orthorhombic Pb2BaF6 (Immm, No. 71) by DFT (r2SCAN) -> frequency of the lowest Γ-point optical mode (negative values denote imaginary frequencies) 42.24 cm^-1, direction-averaged optical dielectric constant 2.847, n_avg (long-wavelength limit, mean over directions) 1.687
orthorhombic PtNa2Se2 (Cmc2_1, No. 36), +1.2% uniaxial strain along [010] by r²SCAN+rVV10 -> calculated band gap 1.12 eV
vacancy-ordered double perovskite Rb2SeBr6 by hybrid DFT (HSE06) -> crystallographic density Dx 3.886 g/cm3, average distance from each atom to its closest neighbor 2.841 Å, lattice constant a 10.76 Å, mean distance between the Br site and its first-shell neighbors 2.565 Å
tetragonal CuLa2LiO2Te2 (P-4m2, No. 115) by DFT (r2SCAN) -> εs 17.9
monoclinic ordered In0.25Ga0.5Al0.25As (C2/m, No. 12) by hybrid DFT (HSE06) -> average DOS within approximately ±0.2 eV of the Fermi level 0.299 states/eV per atom
tetragonal WTi2B2 (P4/mbm, No. 127) by DFT (r2SCAN) -> average DOS within approximately ±0.2 eV of the Fermi level 0.429 states/eV per atom
Ge2As2Te5 (P-3m1) by vdW-DF2 -> frequency of the lowest Γ-point optical mode (negative values denote imaginary frequencies) -95.78 cm^-1
tetragonal Cs2GeCl5Br (I4mm, No. 107), -0.8% uniaxial strain along [110] by DFT (r2SCAN) -> E_strain 0.082 meV/atom, σ_uniaxial (tensile > 0) -0.103 GPa
rhombohedral BiSnInAu3 (R3, No. 146), +3.6% shear strain between [11-20] and [1-100] by optB88-vdW -> average DOS within approximately ±0.2 eV of the Fermi level 0.409 states/eV per atom
cubic AuPt7 (Fm-3m, No. 225) by TM -> average DOS within approximately ±0.2 eV of the Fermi level 1.429 states/eV per atom
monoclinic LaBaTeS (C2/m, No. 12) by optB86b-vdW -> average DOS within approximately ±0.4 eV of the Fermi level 0.529 states/eV per atom
tetragonal MgCaRb2As2 (P-4m2, No. 115) by DFT (PBEsol) -> elastic tensor component C33 37.55 GPa, elastic tensor component C44 9.93 GPa, Poisson's ratio (Voigt–Reuss–Hill average) 0.254, longitudinal acoustic velocity (polycrystalline average) 3.587 km/s, polycrystalline shear wave velocity 2.060 km/s, Debye temperature ΘD from the average sound velocity 217.2 K
tetragonal MgBa2Te2Cl2 (I4/mmm, No. 139) by BLYP -> elastic tensor component C44 -3.76 GPa
rhombohedral BiY6O12 (R-3, No. 148), -1.6% uniaxial strain along [0001] by MACE-MPA-0 (machine-learned potential) -> frequency of the lowest Γ-point optical mode (negative values denote imaginary frequencies) 108.3 cm^-1
tetragonal CuPt8 (I4/mmm, No. 139) by DFT (PBEsol) -> elastic tensor component C33 355.2 GPa, elastic tensor component C44 106.8 GPa, Poisson's ratio (Voigt–Reuss–Hill average) 0.359, longitudinal acoustic velocity (polycrystalline average) 4.371 km/s, polycrystalline shear wave velocity 2.048 km/s, Debye temperature ΘD from the average sound velocity 280.4 K
AlBN2 (Cm), +0.5% biaxial strain in the (100) plane by DFT (LDA) -> E_strain 0.748 meV/atom, mean in-plane stress σ∥ (positive = tensile) 2.754 GPa